Computed values

| compound | symmetry | method | calculated energy band gap [eV] |
|---|---|---|---|
| In2TeSe4 | I4/m | hybrid DFT (HSE06) | 2.05 |